Q: What does r2SCAN give for tetragonal Ga6 La1 [P4/nbm]?
A: The percent change of axes for 1 percent of volume (a) is 0.40 and the percent change of axes for 1 percent of volume (c) is 0.20.

Q: What does r2SCAN give for hexagonal Cu1 In1 Pr1 [P-62m]?
A: The percent change of axes for 1 percent of volume (a) is 0.38 and the percent change of axes for 1 percent of volume (c) is 0.25.

Q: What does r2SCAN give for rhombohedral La4 O12 Ti3 [R-3]?
A: The percent change of axes for 1 percent of volume (a) is 0.28 and the percent change of axes for 1 percent of volume (c) is 0.44.

Task: estimate the r2SCAN result for orthorhombic P1 Rh1 Ta1 [Pnma] (remark: In frozen waves, with the same functional and other k-points, the mode nearest to the one at 48 cm⁻¹ lies at 58, so that frequency is doubtful).
Answer: percent change of axes for 1 percent of volume (a) 0.45, percent change of axes for 1 percent of volume (b) 0.28 and percent change of axes for 1 percent of volume (c) 0.28

Q: What does r2SCAN give for tetragonal C2 Ta1 Ti1 [P4/mmm]?
A: The percent change of axes for 1 percent of volume (a) is 0.34 and the percent change of axes for 1 percent of volume (c) is 0.33.

Q: What does r2SCAN give for Cu2CdSnSe3S [Cm]?
A: The percent change of axes for 1 percent of volume (a) is 0.33, the percent change of axes for 1 percent of volume (b) is 0.32 and the percent change of axes for 1 percent of volume (c) is 0.35.

Q: What does r2SCAN give for tetragonal Ba1 Pt2 S3 [P41212]?
A: The percent change of axes for 1 percent of volume (a) is 0.40 and the percent change of axes for 1 percent of volume (c) is 0.20.

Q: What does r2SCAN give for alpha-BaAlF5?
A: The percent change of axes for 1 percent of volume (a) is 0.71, the percent change of axes for 1 percent of volume (b) is 0.07 and the percent change of axes for 1 percent of volume (c) is 0.22.

Task: estimate the r2SCAN result for tetragonal Mg1 Ni2 Pr2 [P4/mbm].
Answer: percent change of axes for 1 percent of volume (a) 0.36 and percent change of axes for 1 percent of volume (c) 0.28

Task: estimate the r2SCAN+rVV10 result for orthorhombic Ag2 Hg1 I2 S1 [Cmc21].
Answer: percent change of axes for 1 percent of volume (a) 0.12, percent change of axes for 1 percent of volume (b) 0.52 and percent change of axes for 1 percent of volume (c) 0.36

Q: What does r2SCAN+rVV10 give for hexagonal ordered MoSe0.5S1.5 [P-6m2]?
A: The percent change of axes for 1 percent of volume (a) is 0.11 and the percent change of axes for 1 percent of volume (c) is 0.78.

Q: What does r2SCAN give for monoclinic Bi2 O11 Ti4 [C2/m]?
A: The percent change of axes for 1 percent of volume (a) is 0.45, the percent change of axes for 1 percent of volume (b) is 0.11 and the percent change of axes for 1 percent of volume (c) is 0.46.

Q: What does r2SCAN give for BaIrIn4 [Pmma]?
A: The percent change of axes for 1 percent of volume (a) is 0.33, the percent change of axes for 1 percent of volume (b) is 0.17 and the percent change of axes for 1 percent of volume (c) is 0.50.

Task: estimate the r2SCAN result for tetragonal ordered Mg0.5Cd0.5GeP2 [I-4].
Answer: percent change of axes for 1 percent of volume (a) 0.30 and percent change of axes for 1 percent of volume (c) 0.40

Q: What does r2SCAN give for rhombohedral In3 S6 Sc1 [R3]?
A: The percent change of axes for 1 percent of volume (a) is 0.30 and the percent change of axes for 1 percent of volume (c) is 0.40.

Q: What does r2SCAN give for Co3Ga2Ge [Cmmm]?
A: The percent change of axes for 1 percent of volume (a) is 0.33, the percent change of axes for 1 percent of volume (b) is 0.34 and the percent change of axes for 1 percent of volume (c) is 0.32.